Computed values

Q: What does DFT (r2SCAN) give for Au interstitial migration in zinc-blende ZnS (F-43m) (path: the lowest for long-range travel, charge +1) (remark: not checked against measurements)?
A: The Em(ΔV/V0 = -1.5%, hydrostatic strain) is 0.707 eV, the Em(ΔV/V0 = +1.5%, hydrostatic strain) is 0.778 eV, the migration energy at -2% biaxial strain in the (001) plane for the most favorable orientation is 0.795 eV, the migration energy at +2% biaxial strain in the (001) plane for the most favorable orientation is 0.813 eV, the lowest migration barrier over all orientations with uniaxial stress along [110] giving -1% strain is 0.733 eV and the lowest migration barrier over all orientations with uniaxial stress along [110] giving +1% strain is 0.720 eV.